formula & symmetry & case & functional & remark & result \\
\hline
Σ = 13 (320)[001] symmetrical tilt grain boundary decorated with zinc in face-centred cubic Cu & - & substituting for Cu, 4.34 solute atoms per nm² & PBEsol + Landauer transport & the same calculation in r2SCAN missed its lab check on pure metals' clean boundaries; may not be converged & Δγ$_{GB}$ (specific resistance change from the clean GB) -0.004 fΩ m²; area-normalized resistance 0.112 fΩ m²; mean electron reflectance 11.6 %; area-normalized Landauer conductance 1.032 ×10¹⁵ S/m² \\
zinc-blende Si$_{0.5}$Ge$_{0.5}$ & F$\bar{4}$3m & (B$_{Ge}$–H$_{i}$) defect complex, an ordered alloy, charge -1, spin 1/2, about C3v symmetry, nucleus: Si with 4 Ge at 2.40 Å, 8.09 Å from the atom with the most spin, mean of 3 alike & PBEsol on HSE06 geometries & this charge is never the stable one; probably depends on the cell's size; the isotropic part lacks core polarization & ²⁹Si isotropic hyperfine coupling constant -16.7 MHz; ²⁹Si anisotropic hyperfine parameter b (with A∥ = a + 2b) -0.59 MHz \\
Rh(CH$_2$CHCH$_2$)(CH$_2$CCH$_2$) adsorbed at the Si-terminated (011) face of MnP-structured RhSi, with axes b < a < c & - & - & RPBE//rev-vdW-DF2 & the same calculation in rev-vdW-DF2 missed its lab check & energy of formation from Rh(s), CH$_4$(g) and H$_2$(g) 6.84 eV \\
Mg on Al's site in a stack of amorphous Al$_2$O$_3$ between Mo(110) electrodes with 6.2 more O per nm² & - & 2.5 Å from the electrode's outer plane at interface 1, at a site bonded to 5 O, 8.9×10¹³ per cm² & LAK & one site in one model; only its sign was checked against measurements & change in the barrier to electrons at the gate electrode (positive when the effective work function goes up) 0.33 eV \\
aqueous conversion of [Si(C3H2O4)(OH)4]²⁻ (trigonal bipyramidal, singlet, ligand bound by 1 carboxyl O) to [SiO(C3H2O4)(OH)2]²⁻ (tetrahedral, singlet, ligand bound by 1 carboxyl O) & - & balanced by liquid water; ligand, in any protonation state: malonate & LC-ωPBE-D3(BJ)/SMD//B3LYP-D4 with no outer waters & not checked against measurements & ΔG° at 25 °C 23.0 kJ mol⁻¹ \\
gas-phase dissociative electron attachment e⁻ + InMe2(OMe) → InMe(OMe)⁻ + CH3 & - & - & B2GP-PLYP-D3(BJ)//ωB97X-D3(BJ) & not checked against measurements & reaction threshold energy from thermochemistry at 0 K 0.84 eV \\
HfZrO4 & Pc & C on O's site next to interstitial H, an ordered alloy, in its lowest form at each charge & DD-r²SCAN & not checked against measurements & lowest diagonal component of the elastic dipole tensor in its principal axes, for charge state +1 and a Fermi level at the valence band edge (positive if it swells the crystal) 3.3 eV; intermediate principal value of the elastic dipole tensor (positive = expansive) for charge state +1, Fermi level at the VBM 8.4 eV; maximum eigenvalue of the elastic dipole tensor P$_{ij}$ for q = +1 and E$_F$ = E$_{VBM}$ (positive = expansive) 16.1 eV \\
the reaction SiHCH3* → SiCH3* + H* on Ru(0001) & - & - & rev-vdW-DF2 & this method missed its lab check; a bond is so stretched that an adsorbate may be little more than its pieces & forward barrier E$_a$,fwd, referenced to the adsorbed reactant 0.15 eV \\